DFT results

the gas-phase reaction cyclo[CH2CH2CH2CH2CH2CH2CHCH] → cyclo[CH2CH2CH2CH2CH2CHCHCH] + H was studied in ωB97M-V//PBE0-D3(BJ) (remark: not checked against measurements), where its heat of reaction, ΔH, at 298 K equals 348.5 kJ/mol.
the bimolecular oxidative-addition reaction between Fe(CO)$_{4}$(g) and H$_{2}$(g) producing FeH$_{2}$(CO)$_{4}$(g) was studied in PW6B95-D3(BJ)//ωB97X-D3(BJ) (remark: the same calculation in ωB97M-V missed its lab check on transition metals' reaction enthalpies), where its reaction enthalpy ΔH$_{r}$ (298 K) equals -69.3 kJ/mol.
Within ωB97M-V//ωB97X-D3(BJ), the gas-phase abstraction Al(C2H5)3 + OH → Al(CH3CH)(C2H5)2 + H2O is found to have a reaction enthalpy ΔH$_{r}$ (298 K) of -103.8 kJ/mol, a reaction Gibbs energy Δ$_{r}$G at 100 °C and 1 bar of -109.6 kJ/mol, a reaction Gibbs energy Δ$_{r}$G at 200 °C and 1 bar of -111.3 kJ/mol, a reaction Gibbs energy Δ$_{r}$G at 300 °C and 1 bar of -113.0 kJ/mol and a reaction Gibbs energy Δ$_{r}$G at 400 °C and 1 bar of -114.7 kJ/mol.
the gas-phase protolysis Ir(acac)(cod) + CH3OH → Ir(CH3O)(cod) + Hacac (Hacac: acetylacetone (enol), acac: acetylacetonate, cod: 1,5-cyclooctadiene) was studied in r²SCAN-D4//ωB97X-D3(BJ) (remark: the same calculation in ωB97M-V missed its lab check on transition metals' reaction enthalpies), where its reaction enthalpy ΔH$_{r}$ (298 K) equals 142.4 kJ/mol.
the gas-phase reaction AlH2(hfac) → AlH(hfac) + H (hfac: hexafluoroacetylacetonate) was studied in ωB97M(2)//PBE0-D3(BJ) (remark: not checked against measurements), where its heat of reaction, ΔH, at 298 K equals 273.8 kJ/mol.
the gas-phase ligand exchange SiBr4 + Al(CH3)3 → SiBr3CH3 + Al(CH3)2Br was studied in CCSD(T)//ωB97X-D3(BJ) (remark: not checked against measurements), where its reaction enthalpy ΔH$_{r}$ (298 K) equals -112.2 kJ/mol.
the gas-phase reaction Al(CH3CH(CH2)CH3)2(CH3O) → Al(CH3CH(CH2)CH3)(CH3O) + CH3CH(CH2)CH3 was studied in optB88-vdW//PBE0-D3(BJ) (remark: not checked against measurements), where its heat of reaction, ΔH, at 298 K equals 304.2 kJ/mol.
the gas-phase oxidative addition Ir(EtCp) + HI → IrH(EtCp)I was studied in PBE0-D3(BJ)//ωB97X-D3(BJ) (remark: the same calculation in ωB97M-V missed its lab check on transition metals' reaction enthalpies; strong spin-orbit coupling is left out), where its reaction enthalpy ΔH$_{r}$ (298 K) equals -387.3 kJ/mol.
Within PBE0-D3(BJ), the gas-phase reaction AlClF2 → AlClF + F (remark: not checked against measurements) is found to have a heat of reaction, ΔH, at 298 K of 615.3 kJ/mol and a ΔS$_{rxn}$ (298 K, 1 bar) of 143 J/(mol K).
Within CCSD(T)//PBE0-D3(BJ), the gas-phase reaction Al(CH3CH(CH2)CH3)3 → Al(CH3CH(CH2)CH3)2(CH3) + CH3CHCH2 (remark: not checked against measurements) is found to have a heat of reaction, ΔH, at 298 K of 79.1 kJ/mol.
Within r²SCAN-D4//PBE0-D3(BJ), the gas-phase reaction Ir(acac)(chd) + H2 → IrH(chd) + Hacac (acac: acetylacetonato, chd: 1,3-cyclohexadiene) (remark: not checked against measurements) is found to have a ΔrH(298 K) of 161.3 kJ/mol.
the gas-phase oxidative addition Ru(dmbd)(CO)2 + SiH4 → RuH(SiH3)(dmbd)(CO)2 (dmbd: 2,3-dimethylbutadiene) was studied in PBE0-D3(BJ)//ωB97X-D3(BJ) (remark: the same calculation in ωB97M-V missed its lab check on transition metals' reaction enthalpies; the bond is only partly broken in the product), where its reaction enthalpy ΔH$_{r}$ (298 K) equals -112.9 kJ/mol.
the gas-phase oxidative addition Ir(hfac)(CO) + H2 → IrH2(hfac)(CO) (hfac: hexafluoroacetylacetonate) was studied in ωB97M-V//ωB97X-D3(BJ) (remark: this method missed its lab check on transition metals' reaction enthalpies), where its reaction enthalpy ΔH$_{r}$ (298 K) equals -196.5 kJ/mol, its reaction Gibbs energy Δ$_{r}$G at 100 °C and 1 bar equals -152.0 kJ/mol, its reaction Gibbs energy Δ$_{r}$G at 200 °C and 1 bar equals -139.5 kJ/mol, its reaction Gibbs energy Δ$_{r}$G at 300 °C and 1 bar equals -126.8 kJ/mol and its reaction Gibbs energy Δ$_{r}$G at 400 °C and 1 bar equals -114.1 kJ/mol.
the gas-phase reaction Pb(OtBu)4 → Pb(OH)(OtBu)3 + Me2C=CH2 was studied in PBE0-D3(BJ) (remark: not checked against measurements), where its ΔrH(298 K) equals 76.4 kJ/mol and its ΔS$_{rxn}$ at 298 K and 1 bar equals 214 J/(mol K).
the gas-phase oxygen transfer MoO2Br2 + CO → MoOBr2 + CO2 was studied in PW6B95-D3(BJ)//ωB97X-D3(BJ) (remark: the same calculation in ωB97M-V missed its lab check on transition metals' reaction enthalpies), where its reaction enthalpy ΔH$_{r}$ (298 K) equals 24.2 kJ/mol.
the gas-phase reaction Ga(nPr)3 → GaH(nPr)2 + propene was studied in CCSD(T)//PBE0-D3(BJ) (remark: not checked against measurements), where its ΔrH(298 K) equals 104.5 kJ/mol.
Within RPBE//PBE0-D3(BJ), the gas-phase reaction SiH3OCH(CH3)2 → SiHOCH(CH3)2 + H2 (remark: not checked against measurements) is found to have a heat of reaction, ΔH, at 298 K of 152.8 kJ/mol.
Within r²SCAN-D4//ωB97X-D3(BJ), the vapor-phase oxidative addition (OA) step RuCl₂(CO)₂ + Si₂H₆ → Ru(SiH₃)₂Cl₂(CO)₂ (remark: the same calculation in ωB97M-V missed its lab check on transition metals' reaction enthalpies; a species has a lower, rearranged form; the path may end in a higher isomer of the product; a species is a high-lying triplet, not what would really form) is found to have a reaction enthalpy ΔH$_{r}$ (298 K) of 29.5 kJ/mol.
Within PW6B95-D3(BJ)//ωB97X-D3(BJ), the vapor-phase ligand metathesis of MoI$_{4}$ with AlH(CH$_{3}$)$_{2}$ giving MoHI$_{3}$ and Al(CH$_{3}$)$_{2}$I (remark: not checked against measurements) is found to have a reaction enthalpy ΔH$_{r}$ (298 K) of -22.4 kJ/mol.
Within r²SCAN-D4//PBE0-D3(BJ), the gas-phase reaction Si3H8 → SiH(SiH3) + SiH4 (remark: the program warned about an electronic state) is found to have a ΔrH(298 K) of 246.2 kJ/mol.
Within r²SCAN+rVV10//PBE0-D3(BJ), the gas-phase reaction Ni(acac)2 → Ni(CH3C(O)CHCO)(acac) + CH3 (acac: acetylacetonate) (remark: not checked against measurements; a ground state's spin is unsure) is found to have a heat of reaction, ΔH, at 298 K of 280.7 kJ/mol.
the gas-phase reaction HfI4 + cyclo[NHSiH2NHSiH2] → Hf(NHSiH2NHSiH2I)I3 (second reactant: a molecular model of a silazane ring of two Si; surface modeled: silicon nitride) was studied in r²SCAN-D4//ωB97X-D3(BJ) (remark: not checked against measurements; the new group bends back onto the metal, which a surface may not allow; a structure keeps a stray imaginary mode), where its reaction enthalpy ΔH$_{r}$ (298 K) equals -95.0 kJ/mol.
Within r²SCAN-D4//PBE0-D3(BJ), the gas-phase reaction Ni(iPr-dad)2 → Ni(CH3CH(CH3)NCHCHNCHCH3)(iPr-dad) + CH3 (iPr-dad: 1,4-diisopropyl-1,4-diazabutadiene) (remark: not checked against measurements; a ground state's spin is unsure) is found to have a heat of reaction, ΔH, at 298 K of 201.4 kJ/mol.
Within PBE0-D3(BJ), the gas-phase reaction SiMe(OMe)3 → SiHMe(OMe)2 + HCHO (remark: not checked against measurements) is found to have a ΔrH(298 K) of 209.9 kJ/mol and a ΔS$_{rxn}$ at 298 K and 1 bar of 157 J/(mol K).